First-principles data

We ran r2SCAN on Cu₄Se₃ (Fd3̄m) and found that its average net Bader charge per Cu atom is 0.48 e and its average net Bader charge per Se atom is -0.65 e.
We ran r2SCAN on Li₂RuCdH₆ (Cm) and found that its average net Bader charge per Li atom is 0.89 e, its average net Bader charge per Ru atom is 0.04 e, its average net Bader charge per Cd atom is 0.72 e and its average net Bader charge per H atom is -0.42 e.
We ran r2SCAN on BaRh3Zn2 (P6/mmm) and found that its average net Bader charge per Ba atom is 1.24 e, its average net Bader charge per Rh atom is -0.58 e and its average net Bader charge per Zn atom is 0.24 e.
When Rb₂CaMnF₆ (Fm3̄m) is calculated with r2SCAN+U, the average net Bader charge per Rb atom is 0.90 e, the average net Bader charge per Ca atom is 1.66 e, the average net Bader charge per Mn atom is 1.64 e and the average net Bader charge per F atom is -0.85 e.
We ran r2SCAN+rVV10 on C₁₃H₁₇Cl₂NO (P2₁) and found that its average net Bader charge per C atom is 0.11 e, its average net Bader charge per H atom is 0.11 e, its average net Bader charge per O atom is -1.20 e, its average net Bader charge per N atom is -1.10 e and its average net Bader charge per Cl atom is -0.50 e.
When FrReF₈ (P4/nmm) is calculated with r2SCAN, the average net Bader charge per Fr atom is 0.99 e, the average net Bader charge per Re atom is 3.54 e and the average net Bader charge per F atom is -0.57 e.
We ran r2SCAN on Na2BaAl4Si4O16 (Iba2) and found that its average net Bader charge per Na atom is 0.90 e, its average net Bader charge per Ba atom is 1.67 e, its average net Bader charge per Al atom is 2.58 e, its average net Bader charge per Si atom is 3.33 e and its average net Bader charge per O atom is -1.70 e.
When TaFeP (Pnma) is calculated with r2SCAN, the average net Bader charge per Ta atom is 1.37 e, the average net Bader charge per Fe atom is -0.07 e and the average net Bader charge per P atom is -1.30 e.
When BaInIO6 (P312) is calculated with r2SCAN, the average net Bader charge per Ba atom is 1.72 e, the average net Bader charge per In atom is 1.99 e, the average net Bader charge per I atom is 3.61 e and the average net Bader charge per O atom is -1.22 e.
When orthorhombic antiperovskite Ca₃PN is calculated with r2SCAN, the average net Bader charge per Ca atom is 1.40 e, the average net Bader charge per P atom is -2.14 e and the average net Bader charge per N atom is -2.06 e.
We ran r2SCAN on PbAs₂O₆ (P3̄1m) and found that its average net Bader charge per Pb atom is 1.57 e, its average net Bader charge per As atom is 2.86 e and its average net Bader charge per O atom is -1.22 e.
When V4Mo2In3C3 (C2/c) is calculated with r2SCAN, the average net Bader charge per V atom is 1.20 e, the average net Bader charge per Mo atom is 0.76 e, the average net Bader charge per In atom is -0.39 e and the average net Bader charge per C atom is -1.72 e.